Computed values

crystal, symmetry, method, remark, threshold energy for direct absorption of 1 per micrometer [eV], calculated onset–gap separation (E_onset − E_gap) [eV], threshold energy for direct absorption of 10 per micrometer [eV], direct-transition absorption coefficient α(589 nm) [per μm], ideal PCE at 0.5 μm absorber thickness (direct transitions only) [%]
grossite CaAl₄O₇, -, r2SCAN shifted to the HSE06 gap, -, 6.18, 0.35, 7.59, 0.00, 0.0
Ca₃NiTiO₆, No. 167, r2SCAN+U shifted to the HSE06 gap, -, 4.61, 0.04, 4.72, 0.00, 0.0
Na₂MnGeO₄, No. 7, r2SCAN+U shifted to the HSE06 gap, -, 3.48, 0.11, 5.83, 0.00, 1.3
Ca2ScAlS5, Cmc21, r2SCAN shifted to the HSE06 gap, -, 3.36, 0.49, 4.15, 0.00, 1.9
LiSr₂PuO₆, No. 14, r2SCAN shifted to the HSE06 gap, -, 3.48, 0.09, 3.63, 0.00, 1.3
Ba₂Zn₂(PO₄)₂(TeO₃), No. 14, r2SCAN shifted to the HSE06 gap, -, 5.69, 0.06, 5.78, 0.00, 0.0
PaSnBr₆, No. 12, r2SCAN+rVV10 shifted to the HSE06 gap, -, 4.37, 1.27, 5.15, 0.00, 0.4
Rb₃CeU₂O₉, No. 156, r2SCAN+U shifted to the HSE06 gap, -, 4.17, 1.31, 4.23, 0.00, 0.2
C16H14N8S2, P21/c, r2SCAN+rVV10 shifted to the HSE06 gap, -, 4.52, 0.06, 4.72, 0.00, 0.0
BaSiO₃, No. 15, r2SCAN shifted to the HSE06 gap, -, 7.01, 0.73, 7.66, 0.00, 0.0
CaPdF₆, No. 148, r2SCAN shifted to the HSE06 gap, -, 4.58, 0.07, 4.78, 0.00, 0.0
Ca₃TeO₆, No. 148, r2SCAN shifted to the HSE06 gap, -, 5.52, 0.56, 6.04, 0.00, 0.0
CsAlP₂Se₂S₅, No. 5, r2SCAN+rVV10 shifted to the HSE06 gap, -, 3.39, 0.18, 3.66, 0.00, 1.8
Rb2Al2As2O7, P-3m1, r2SCAN shifted to the HSE06 gap, -, 5.70, 0.04, 5.83, 0.00, 0.0
K₂EuSi₄O₁₀F, No. 11, r2SCAN shifted to the HSE06 gap, -, 4.30, 0.08, 9.98, 0.00, 0.0
LiUF5, I41/a, r2SCAN+U shifted to the HSE06 gap, -, 3.56, 0.22, 6.89, 0.00, 1.1
C₁₁H₁₁N₃O₂S, No. 2, r2SCAN+rVV10 shifted to the HSE06 gap, -, 4.36, 0.12, 4.86, 0.00, 0.0
Rb₂Pt(SeO₃)₂, No. 12, r2SCAN+rVV10 shifted to the HSE06 gap, -, 3.76, 0.11, 5.12, 0.00, 0.4
C₂₂H₁₈O₆, No. 5, r2SCAN+rVV10 shifted to the HSE06 gap, -, 3.45, 0.24, 3.62, 0.00, 1.6
C13H13AgN4O3S, P-1, r2SCAN+rVV10 shifted to the HSE06 gap, -, 3.00, 0.05, 3.70, 0.00, 2.5
SrYAgCl6, P-31c, r2SCAN+rVV10 shifted to the HSE06 gap, -, 5.41, 0.08, 5.58, 0.00, 0.0
Nd₃AlS₆, No. 36, r2SCAN+rVV10 shifted to the HSE06 gap, 4f levels left out, 3.19, 0.23, 3.65, 0.00, 3.0
K₄BaF₆, No. 167, r2SCAN shifted to the HSE06 gap, -, 7.87, 0.42, 8.74, 0.00, 0.0
Rb₂SiSe₃, No. 12, r2SCAN+rVV10 shifted to the HSE06 gap, -, 3.52, 0.59, 4.16, 0.00, 1.1
Mg2ZnNpO6, R3, r2SCAN shifted to the HSE06 gap, -, 4.08, 0.54, 4.67, 0.00, 0.0
Ba5SnS6, C2/m, r2SCAN+rVV10 shifted to the HSE06 gap, -, 3.18, 0.62, 3.73, 0.00, 3.8
Cs₂SnW₃O₁₂, No. 5, r2SCAN shifted to the HSE06 gap, -, 4.60, 0.19, 5.10, 0.00, 0.0
C16H14N4NiO6S4, P-1, r2SCAN+rVV10 shifted to the HSE06 gap, -, 2.81, 0.17, 2.88, 0.00, 6.0
RbMgAuSe₂, No. 67, r2SCAN+rVV10 shifted to the HSE06 gap, -, 3.13, 0.21, 3.75, 0.00, 3.6
Li₂Sn₃Br₈, No. 12, r2SCAN+rVV10 shifted to the HSE06 gap, -, 3.43, 0.28, 3.82, 0.00, 2.0
RbNaPbCl6, P312, r2SCAN+rVV10 shifted to the HSE06 gap, -, 3.17, 0.17, 3.31, 0.00, 3.0
CsK5I6, C2/m, r2SCAN+rVV10 shifted to the HSE06 gap, -, 4.99, 0.03, 5.79, 0.00, 0.0